Simulation summary

* RhAsSe in Pbca, orthorhombic: r2SCAN+rVV10 formation enthalpy -0.67 eV/atom
* Tl$_{2}$CuZnScSe$_{4}$ in R3m, rhombohedral: DFT-r2SCAN formation enthalpy -0.91 eV/atom
* strontium calcium cadmium antimonide Sr$_{4}$Ca$_{2}$Cd$_{3}$Sb$_{6}$ in Pm, monoclinic, temperature: 300: r2SCAN+rVV10 proportion of heat-carrying phonon scattering due to four-phonon interactions in an r2SCAN BTE calculation at room temperature 7.3 %, phonon mean-free-path at a normalised accumulated thermal conductivity of 0.5 at room temperature (Peierls–Boltzmann equation, r²SCAN) 25.6 nm
* Re-Ru-Os compound Re$_{8}$RuOs in Amm2, orthorhombic: DFT-r2SCAN bulk modulus 390 GPa